{"compound": "indium sulphide (0001) surface", "space_group": "R-3c, rhombohedral", "system": "atoms: as cut, against: CdTe", "method": "band alignment (HSE06, as a correction to r²SCAN+rVV10)", "barrier for electrons from CdTe by HSE06 [eV]": 0.56, "barrier for holes from CdTe by HSE06 [eV]": -0.66, "limiting barrier from CdTe by HSE06 [eV]": -0.66}
{"compound": "bismuth oxyselenide (001) surface", "space_group": "I4/mmm, tetragonal", "system": "against: CdTe", "method": "band alignment (HSE06, as a correction to r²SCAN+rVV10)", "remark": "about 1.2 eV more on a face of like energy", "barrier for electrons from CdTe by HSE06 [eV]": -0.52}